First-principles data

## In3CuLa (I4mm)
GGA-PBEsol results
remark: without LO-TO splitting
highest zone-center phonon: 221 cm⁻¹

## Ta2O5 (tantala) (C2/m)
HISS+SOC results
remark: doubtful: a label or description may not fit the structure that was computed
calculated band gap: 5.5 eV
observed: Ta2O5 (phase not stated): band gap 4.0 eV

## AgK3Rb2O2Te (Pmm2)
r²SCAN results
static dielectric constant: 7

## WAl6O12 (R-3), at 4 GPa
r²SCAN results
change in volume: -1.594 %

## RhPSe (P2_13)
PET-MAD-S 1.6 (machine-learned potential) results
lowest optical phonon at the zone centre (negative if imaginary): 135.1 cm⁻¹
mean lattice thermal conductivity at 300 K: 36.56 W/(m K)
mean lattice thermal conductivity at 300 K with a single isotope of each element: 38.34 W/(m K)

## tetragonal zirconium dioxide, +1.5% shear strain between [100] and [001]
AM05 results
calculated smallest direct gap: 4.103 eV
observed: ZrO2 (tetragonal, P42/nmc): smallest direct gap 5.87 eV (film, nanostructure, 5 nm layers in Al2O3 nanolaminate, Al2O3 absorption subtracted, optical transmission and reflection)

## Ti4CN3 (Pmmm)
LAK results
density of states within about 0.2 eV of the Fermi level: 0.388 states/eV per atom

## MgCdHgZnS4 (Pm)
GGA-PBEsol results
formation energy: -0.8 eV per atom

## In4GaP2As3 (Imm2)
r²SCAN results
longest distance from Ga to its first shell of neighbours: 2.492 Å

## CsCaBr3 (caesium calcium bromide) (P4/mbm)
PBEsol+D3(BJ) results
formation energy: -2.5 eV per atom

## Pt3Ti2Mg (P4/mmm)
r2SCAN+D3(BJ) results
volume: 15 Å³ per atom

## W2Zr3 (I4/mmm), on the lattice of Ta3W2
GGA-PBEsol results
lowest optical phonon at the zone centre (negative if imaginary): 69.99 cm⁻¹

## CoIrRuNb (Pmmm)
vdW-DF-C09 results
remark: without LO-TO splitting
highest zone-center phonon: 220 cm⁻¹

## Fe2LiIO6 (R3), on the lattice of LiNi2IO6
DFT-LDA results
calculated band gap: 0.4 eV

## WMgCl6 (R-3)
MACE-MPA-0 (machine-learned potential) results
bulk modulus: 20 GPa

## pyrite platinum diphosphide
HSE results
calculated smallest direct gap: 2.196 eV

## Pt2ReTi3 (P4/mmm)
r²SCAN results
lowest optical phonon at the zone centre (negative if imaginary): 77.15 cm⁻¹

## Ru2HfB2 (I4/mmm)
r²SCAN results
lowest optical phonon at the zone centre (negative if imaginary): 119.5 cm⁻¹

## chalcopyrite CuBSe2 (I-42d)
r2SCAN+D3(BJ) results
remark: without LO-TO splitting
highest zone-center phonon: 588 cm⁻¹

## VAgGe (P4/nmm), on the lattice of MgVGe
r²SCAN results
mean distance to the nearest neighbour: 2.648 Å
mean distance from the Ag site to its 9 nearest neighbours: 2.855 Å

## Sc5SbBi4 (Immm)
GGA-PBEsol results
remark: without LO-TO splitting
highest zone-center phonon: 209 cm⁻¹

## NiAl (nickel monoaluminide) (P3m1)
r²SCAN results
density of states within about 0.2 eV of the Fermi level: 0.554 states/eV per atom
Drude plasma energy (mean over directions): 4.140 eV
Drude plasma energy (in the basal plane): 4.171 eV
Drude plasma energy (along c): 4.076 eV
resistivity times mean free path, ρλ (mean over directions): 12.64 10⁻¹⁶ Ω m²
resistivity times mean free path, ρλ (in the basal plane): 11.50 10⁻¹⁶ Ω m²

## Au3CsS2 (P-3m1)
r2SCAN50 results
calculated smallest direct gap: 5.869 eV

## Pb4CdSe2Te3 (R3m)
GGA-PBEsol results
volume: 30 Å³ per atom